Computed values

rev-vdW-DF2 predicts that CH3CCCCH on Mo(110) has a minimum adsorbate–surface C–Mo distance of 2.19 angstrom, an internal C-H bond length of the adsorbate of 1.10 angstrom and a maximum C–C bond distance in the adsorbate of 1.52 angstrom.
rev-vdW-DF2 gives CCHCHCC adsorbed on the Mo/N-terminated (001) surface of β-Mo2N a minimum adsorbate–surface C–Mo distance of 2.13 angstrom, a maximum C–C bond distance in the adsorbate of 1.44 angstrom and an internal C-H bond length of the adsorbate of 1.10 angstrom.
rev-vdW-DF2 predicts that CO adsorbed on Si-terminated tetragonal MoSi2(112) precovered with 7.3 O per nm² (1.24 nm² cell) (remark: the surface itself rearranges; the layer rearranges into a lower form than its reference; the layer has a lower arrangement that the search missed; may include a further rebuilding of the surface) has a minimum adsorbate–surface C–Mo distance of 2.01 angstrom, a minimum adsorbate–surface C–Si distance of 2.32 angstrom and an internal C-O bond length of the adsorbate of 1.17 angstrom.
rev-vdW-DF2 gives surface-bound CH2NC on silicon-terminated Mo5Si3(110) a minimum adsorbate–surface C–Mo distance of 2.11 angstrom, a longest C-N bond length in the adsorbate of 1.27 angstrom and an internal C-H bond length of the adsorbate of 1.09 angstrom.